Simulation summary

- C4HN5 [P21/c]: r2SCAN+D4 incompressibility 15 GPa